Computed values

LuAgSSe (space group I41md) by PBE -> hole effective mass mh* harmonically averaged over directions 0.542 m₀
HfZr3O8 (space group P-4m2), -1.5% biaxial strain in the (001) plane by PBE (remark: doubtful) -> hole effective mass mh* harmonically averaged over directions 1.252 m₀